Calculated properties

Calculations on aqueous [As(H3SiO4)2(OH)] (trigonal pyramidal, singlet, ligand bound by 2 O, protonated at O ×6; ligand, in any protonation state: silicate) with ωB97M-V/SMD//B3LYP-D4 with no outer waters yield an E_HOMO of -10.367 eV, a LUMO level (possibly a diffuse orbital) of 0.609 eV, a continuum solvation energy of -147.3 kJ/mol and a magnitude of the dipole moment of 10.76 D. With ωB97M-V/SMD//B3LYP-D4 with no outer waters, we obtain for aqueous [In(C2H8N2)3]³⁺ (octahedral, singlet, ligand bound by 6 amine N; ligand, in any protonation state: ethylenediamine) an E_HOMO of -10.541 eV, a LUMO level (possibly a diffuse orbital) of 0.359 eV, a continuum solvation energy of -1623.3 kJ/mol and a dipole moment (origin at the center of mass) of 0.01 D. Calculations on aqueous-phase [Ru(C2HO4)(H2O)5]+ (octahedral, singlet, ligand bound by 1 carboxyl O, protonated at carboxyl O; ligand, in any protonation state: oxalate) with ωB97M-V/SMD//B3LYP-D4 with no outer waters yield an E_HOMO of -8.105 eV, a LUMO level (possibly a diffuse orbital) of 0.448 eV, a continuum solvation energy of -382.9 kJ/mol and a dipole moment (origin at the center of mass) of 17.71 D. Calculations on the [Hf(C2H4NO2)2(OH)4]²⁻ dianion in the aqueous phase (pentagonal bipyramidal, singlet, ligand bound by 2 amine N and 1 carboxyl O; ligand, in any protonation state: glycinate) with ωB97M-V/SMD//B3LYP-D4 with no outer waters yield an E_HOMO of -9.588 eV, a LUMO level (possibly a diffuse orbital) of 0.890 eV, a continuum solvation energy of -842.7 kJ/mol and a dipole moment (origin at the center of mass) of 15.62 D. With ωB97M-V/SMD//B3LYP-D4 with no outer waters, we obtain for NiCl(H2O)5²⁺ (aq) (octahedral, one unpaired electron) (remark: spin-contaminated) an E_HOMO of -11.561 eV, a LUMO level (possibly a diffuse orbital) of -4.264 eV, a continuum solvation energy of -938.9 kJ/mol and a dipole moment (origin at the center of mass) of 6.12 D. Calculations on [Ru(C6H4O2)3]³⁻(aq) (octahedral, doublet, ligand bound by 6 phenolic O; ligand, in any protonation state: catecholate) with ωB97M-V/SMD//B3LYP-D4 with no outer waters yield an E_HOMO of -6.586 eV, a LUMO level (possibly a diffuse orbital) of 0.729 eV, a continuum solvation energy of -1442.3 kJ/mol and a dipole moment (origin at the center of mass) of 2.50 D. With ωB97M-V/SMD//B3LYP-D4 with no outer waters, we obtain for aqueous [WOF2(OH)2]⁻ (distorted trigonal bipyramidal, doublet) an E_HOMO of -7.495 eV, a LUMO level (possibly a diffuse orbital) of 0.873 eV, a continuum solvation energy of -256.8 kJ/mol and a dipole moment (origin at the center of mass) of 3.98 D. With ωB97M-V/SMD//B3LYP-D4 with no outer waters, we obtain for aqueous [Co(C6H12NO4)(H2O)2]⁺ (distorted octahedral, quartet, ligand bound by 2 alcohol OH, 1 amine N and 1 carboxyl O, protonated at coordinated alcohol O ×2; ligand, in any protonation state: bicinate) an E_HOMO of -9.247 eV, a LUMO level (possibly a diffuse orbital) of 0.611 eV, a continuum solvation energy of -359.9 kJ/mol and a dipole moment (origin at the center of mass) of 15.08 D.